Simulation summary

* LaNaSi4 (P-3m1, no. 164): r²SCAN D_calc 3.39 g cm⁻³, formation energy with respect to competing phases 69 meV/atom, E_coh 4.26 eV/atom, DOS(EF) 0.16 per eV per atom
* Cl8CuNa7 (Fm-3m, no. 225): r²SCAN+rVV10 D_calc 2.55 g cm⁻³, formation energy with respect to competing phases 40 meV/atom, E_coh 3.33 eV/atom
* HN5UY2Zr (P1, no. 1): r²SCAN D_calc 6.90 g cm⁻³, formation energy with respect to competing phases 132 meV/atom, E_coh 6.12 eV/atom, DOS(EF) 0.17 per eV per atom
* AsO3Sc (R-3, no. 148): r²SCAN+rVV10 D_calc 3.87 g cm⁻³, formation energy with respect to competing phases 59 meV/atom, E_coh 5.72 eV/atom
* ordered WTe1.5Se0.5 (Cmce, no. 64): r²SCAN+rVV10 D_calc 9.35 g cm⁻³, formation energy with respect to competing phases 35 meV/atom, E_coh 4.71 eV/atom
* Mg9Si2Te12 (P-31m): r²SCAN+rVV10 D_calc 4.72 g cm⁻³, formation energy with respect to competing phases 75 meV/atom, E_coh 3.18 eV/atom
* HfMg2Te4 (P4122, no. 91): r²SCAN+rVV10 D_calc 5.61 g cm⁻³, formation energy with respect to competing phases 72 meV/atom, E_coh 3.84 eV/atom
* NbNi2Cu (I4/mmm): r²SCAN D_calc 9.16 g cm⁻³, formation energy with respect to competing phases 58 meV/atom, E_coh 5.05 eV/atom, DOS(EF) 0.71 per eV per atom
* Ba9Ge4O (I4/m, no. 87): r²SCAN D_calc 5.03 g cm⁻³, formation energy with respect to competing phases 31 meV/atom, E_coh 3.54 eV/atom
* Ca2Sm3Pt3 (P63/mcm): r²SCAN D_calc 9.37 g cm⁻³, formation energy with respect to competing phases 46 meV/atom, DOS(EF) 0.51 per eV per atom
* Ge2Sn (I41/amd, no. 141): r²SCAN D_calc 5.45 g cm⁻³, formation energy with respect to competing phases 54 meV/atom, E_coh 3.62 eV/atom, DOS(EF) 0.03 per eV per atom
* C4Hf3Sc (Pm-3m, no. 221): r²SCAN D_calc 10.44 g cm⁻³, formation energy with respect to competing phases 49 meV/atom, E_coh 7.61 eV/atom, DOS(EF) 0.27 per eV per atom